compound & symmetry & experimental value & functional & result \\
\hline
ordered WTe$_{0.5}$Se$_{1.5}$ & P3m1, No. 156 & - & r2SCAN+rVV10 & K$_{0}$ 50 GPa \\
Sr$_{8}$Ge$_{3}$N$_{4}$ & Cc, No. 9 & - & r2SCAN+rVV10 & formation energy from the elements -0.80 eV atom⁻¹ \\
CsTl$_{3}$Se$_{2}$ & C2/m, No. 12 & - & r2SCAN+rVV10 shifted to the HSE06 gap & n(589 nm) for E ⊥ bc 3.40; n (E ∥ b, λ = 589 nm) 3.73; refractive index n$_{c}$ at 589 nm 3.88 \\
Cr3Si-type Ta$_{3}$Pt & - & band gap = 0 eV (A15, a metal, no gap) & r²SCAN & calculated band gap 0.00 eV \\